Simulation summary

r2SCAN meta-GGA gives Cu4GeTe5 in R-3m a c44 of 39.27 GPa, a Poisson's ratio (Hill) of 0.311, a polycrystalline longitudinal sound velocity of 3.909 km/s, a transverse acoustic velocity v_T in polycrystalline form of 2.046 km/s and an elastic Debye temperature θ_D of 245.4 K.

EAM (force field) predicts that FePd8 in I4/mmm has a c44 of 77.92 GPa, a Poisson's ratio (Hill) of 0.375, a polycrystalline longitudinal sound velocity of 4.817 km/s, a transverse acoustic velocity v_T in polycrystalline form of 2.155 km/s and an elastic Debye temperature θ_D of 297.5 K.